Simulation summary

At the r²SCAN+rVV10 level, the reaction Al-O + HCl → Al-Cl + H-O of one molecule with one Al-O bond in Al3O3N (amorphous) (at one 1.72 Å bond picked as typical, with the attacked Al bonded to 3 O and 1 N, and the leaving O to 3 Al at angles of 109° and 144° to the bond, in the product) (remark: a learned potential made the glass; other bonds change too; the molecule falls apart with no barrier; the attacked bond doesn't fully break) shows a Bader charge of the attacked Al of 2.47 e, a Bader charge of the leaving O of -1.52 e, a Bader charge of the molecule's Cl of -0.89 e and a Bader charge of the transferred H of 0.63 e.
According to r²SCAN+rVV10, the reaction Al-O + HF → Al-F + H-O of one molecule with one Al-O bond in MgAl2O4 (amorphous) (at one 1.73 Å bond picked as typical, with the attacked Al bonded to 4 O, and the leaving O to 2 Al and 2 Mg at angles of 118°, 127° and 130° to the bond, before the molecule comes) (remark: a learned potential made the glass) has a Bader charge of the attacked Al of 2.48 e and a Bader charge of the leaving O of -1.68 e.